First-principles data

Within r²SCAN-D4/SMD//B3LYP-D4, the Ge(GeH3)3–OH + HCl reaction in water (Ge–O cleavage, cluster model of Ge) (1 M pre-complexed etchant, +3 explicit H2O, direct reaction, no adduct formed) (remark: this method missed its lab check; the change with temperature is unreliable) is found to have a common logarithm of the transition-state theory (TST) rate per bond per second with 1 molar pre-associated etchant at 80 °C of 7.2.

Within optB88-vdW//rev-vdW-DF2, the reaction CH2C(C)CH* + O* → CH2C(C)C* + OH* on the Ru(10-15) surface (remark: the same calculation in rev-vdW-DF2 missed its lab check) is found to have an Ea relative to separately adsorbed reactants of 1.69 eV.

Within r²SCAN ΔSCF on r²SCAN+rVV10 geometries, an N atom (in F2N; bonded to 2 F, and to C of the surface) of reacted NF3 (split into CH3F2N (with CH3 from the slab, with no bond to the surface) and F (on Si)) on amorphous SiO2 with 4.1 Si-CH3 groups/nm² (adsorbed at an areal density of 0.69/nm²) (remark: its lab check passed, but had no case like this; one small patch, and a learned potential made the glass; other products may be lower) is found to have a N 1s core-level binding energy (CLBE, from the surface's pre-adsorption vacuum level, aligned to one measured peak) of 409.81 eV.

Within r²SCAN ΔSCF on r²SCAN+rVV10 geometries, a Si atom (bonded to 3 Cl and Si; one of 2 alike) of intact adsorbed Si2Cl6 on pristine molybdenum (110) substrate (adsorbed at an areal density of 0.89/nm²) (remark: its lab check passed, but had no case like this; at best metastable, as a reacted form is lower) is found to have a BE(Si 2p3/2) relative to the Fermi edge with single-line experimental calibration of 102.59 eV.

the P21/c monoclinic phase of ZrO2 with Sc dopants at 6.25% of cation sites and charge-neutralizing O vacancies at 1.56% of sites (coherent with the (001) plane of the polar phase at -1% biaxial strain, in its own most stable orientation, one SQS supercell (Zr30Sc2O63)) was studied in LDA (remark: not checked against measurements), where its calculated band gap Eg (counting any defect levels) equals 3.47 eV.

the Mn–Y pair (neutral atoms, isolated) (lowest electronic state found, head-on collision, vs. center-of-mass energy) was studied in scalar-relativistic ωB97M-V (remark: not checked against measurements), where its minimum interatomic separation R_min in a collision at 1 eV equals 2.076 angstrom, its minimum interatomic separation R_min in a collision at 3 eV equals 1.739 angstrom, its minimum interatomic separation R_min in a collision at 10 eV equals 1.475 angstrom, its minimum interatomic separation R_min in a collision at 30 eV equals 1.251 angstrom, its minimum interatomic separation R_min in a collision at 100 eV equals 1.007 angstrom and its minimum interatomic separation R_min in a collision at 300 eV equals 0.801 angstrom.

Within ωB97M-V//ωB97X-D3(BJ), gaseous MoCp(CO)2 (name: dicarbonyl(cyclopentadienyl)molybdenum) is found to have an energy change on structural relaxation of the anion after vertical electron attachment of -0.21 eV.

A self-supporting film (orientation (110), thickness 0.23 nm) of molybdenum silicide MoSi2 (I4/mmm) (1 monolayer, 300 K, transport along [1-10]) was studied in PBEsol on rescaled r²SCAN geometries (remark: not checked against measurements), where its Sharvin conductance per unit width with EF shifted by -0.2 eV equals 4.45 G₀/nm, its Sharvin conductance per unit width with EF shifted by -0.1 eV equals 4.81 G₀/nm, its Sharvin conductance per unit width with EF shifted by +0.1 eV equals 5.48 G₀/nm and its Sharvin conductance per unit width with EF shifted by +0.2 eV equals 5.40 G₀/nm.